DFT results

formula  space group  case  method  charge-state transition level (0/2+) referenced to the VBM [eV]
β-Ga2O3  C2/m, no. 12  Ca_Ga–Ga_i center  DFT (r2SCAN)  3.10